1. Mo(110)-(2×1)-O (θ = 1/2, 3-fold hollow sites), Si atom (bonded to 3 H, and to 2 Mo of the surface) of intact adsorbed Si2H6, surface concentration Γ = 0.89 nm⁻²: r2SCAN on r2SCAN+rVV10 geometries (remark: partly dissociated, with a bond stretched by over 18%) Bader charge of Si (ground state) 1.60 e, Bader charge of Si (with the core hole, counting its charge) 0.70 e, adsorbate's gain of Bader electrons with the core hole (which overstates the charge transfer) 0.94
2. α-cristobalite SiO$_2$(101) with 4.9 Q3 silanols per nm², etch step (*O)3Si(OH) + SF4(g) → (*O)3SiF + SF3(OH)(g) (SF4 replacing OH), lateral cell area of 1.63 nm²: ωB97M-V//r2SCAN+rVV10 (remark: not checked against measurements) adsorption energy before reaction (negative if bound) -0.47 eV, reaction energy (from the separated reactants to the separated products) -0.48 eV, reaction energy (from the separated reactants to the separated products, at the best site found) -0.59 eV, reaction energy (from the separated reactants to the adsorbed products, before desorption) -0.48 eV, desorption energy of the gaseous product -0.01 eV